Calculated properties

Formula	Space group	Method	Cell volume per atom [Å³ per atom]
GaTaO4 (gallium tantalate)	C2/m	PBEsol	12.5
Cd4HgSe2Te3	R3m	HSE06	32.8
NbTaSc2O8	Immm	MS-PBEl	12.2
ZrAuAgK2S4	C222	PBEsol	25.1
Ba3SrSb4O14	Amm2	PBEsol	14.7
MnLa2KO5	Immm	r2SCAN	15.3
OsK2CsO4	I-4m2	r2SCAN	19.9
BeZnTe2	Pmc21	r2SCAN	25.5